1. cerussite (PbCO3) (space group Pnma), Bi on Pb's site: r²SCAN with HSE06 band edges (remark: further charges may be stable) (+1/0) thermodynamic transition level above the valence band edge 3.43 eV, (+1/0) thermodynamic transition level below the conduction band edge 1.20 eV
2. Ag$_{3}$AuSeS (space group I2$_{1}$3), Au vacancy: DD-RSH-CAM (+1/-1) thermodynamic transition level above the valence band edge 0.45 eV, (+1/-1) thermodynamic transition level below the conduction band edge 0.60 eV